Simulation summary

Calculations on Ni<sub>4</sub>Ti<sub>2</sub>ZrHfGe<sub>4</sub> in #6 (shear strain of +3.38% between the [010] and [001] directions) with r²SCAN (remark: without LO-TO splitting) yield a highest-frequency Γ mode without LO–TO splitting of 294 cm-1.